{"compound": "Y5PtS4(100) surface", "space_group": "I4/mmm", "system": "slab thickness = 5.9 Å", "method": "r²SCAN+SOC", "electron work function [eV]": 2.84}